{"compound": "GaLiCs2F6", "space_group": "Fm-3m", "method": "DFT (r2SCAN)", "remark": "without LO-TO splitting", "top zone-centre optical mode [cm^-1]": 475}
{"compound": "NaGeI3", "space_group": "R3c", "method": "r2SCAN+rVV10", "shear modulus G [GPa]": 8, "Young's modulus E [GPa]": 20.3}
{"compound": "silver aluminum sulfide", "space_group": "P3m1", "method": "r2SCAN+rVV10", "highest hole effective mass in any crystal direction [mₑ]": 1.26, "energy separation between the highest and second-highest valence bands at the VBM k-point [eV]": 0.47, "smallest vertical energy difference between the electron band and the next band near the CB edge [eV]": 1.81, "smallest energy separation to the next band among states near the valence band maximum [eV]": 0.00}
{"compound": "TaDyBa2O6", "space_group": "I4/m", "method": "PBEsol, fully quasi-harmonic", "mean linear thermal expansion coefficient at 300 K (full QHA, PBEsol) [10⁻⁶/K]": 10.5}
{"compound": "hexagonal lanthanum oxide", "method": "DFT (r2SCAN)", "optical dielectric constant": 4.45, "lowest optical phonon frequency at Γ [cm^-1]": 102, "max. Gamma-point phonon frequency (incl. LO/TO splitting) [cm^-1]": 558, "mean polar phonon frequency [cm^-1]": 195, "experimental value": "electronic permittivity 4 (from refractive index squared)"}
{"compound": "NbNaO2F2", "space_group": "Pc", "method": "DFT (r2SCAN)", "theoretical direct band gap [eV]": 3.59}
{"compound": "RbCsP2H4", "space_group": "Pm", "method": "hybrid DFT (HSE06)", "mean atomic volume [A^3/atom]": 25.5}
{"compound": "Os2TaSc", "space_group": "Fm-3m", "method": "DFT-PBEsol", "density [g/cm3]": 15.97, "electronic density of states at the Fermi level N(E_F) [per eV per atom]": 0.11}